## monoclinic HfO2 (P21/c), S on O's site next to Sn on Hf's site, charge -1, spin 1/2, on the O site with 3 Hf at a mean 2.08 Å, about C1 symmetry, nucleus: O with 3 Hf at 2.07 to 2.12 Å, 5.01 Å from the atom with the most spin
r2SCAN on HSE06 geometries results
remark: this charge is never the stable one
net spin on the atom (in its Voronoi cell): 0.028 electrons

## 4H-silicon carbide (P6₃mc, hexagonal), O_C–Mg_Si center, 4H polytype, charge +1, spin 1/2, on the hexagonal site of C and the quasi-cubic site of Si, about C1 symmetry, nucleus: Si with 4 C at 1.85 to 1.89 Å, 1.85 Å from the atom with the most spin, the higher in isotropic coupling's size of 2 such
HSE06 hybrid DFT results
net spin on the atom (in its Voronoi cell): 0.004 electrons
net s spin on the atom (in its PAW sphere): -0.003 electrons
net p spin on the atom (in its PAW sphere): -0.005 electrons
net d spin on the atom (in its PAW sphere): 0.010 electrons

## alpha-quartz silica (P3₂21, trigonal), Hf_Si–As_Si center, charge 0, spin 1/2, about C1 symmetry, nucleus: Si with 4 O at 1.61 to 1.62 Å, 3.11 Å from the atom with the most spin
HSE06 hybrid DFT results
remark: this charge is never the stable one
net spin on the atom (in its Voronoi cell): 0.009 electrons
net s spin on the atom (in its PAW sphere): 0.002 electrons
net p spin on the atom (in its PAW sphere): 0.005 electrons
net d spin on the atom (in its PAW sphere): 0.004 electrons

## Si (silicon), Sn_Si–Pt_Si center, charge +1, spin 1/2, about Cs symmetry, nucleus: Si with 4 Si at 2.35 to 2.36 Å, 3.77 Å from the atom with the most spin
DD-PBE0 on HSE06 geometries results
net spin on the atom (in its Voronoi cell): 0.019 electrons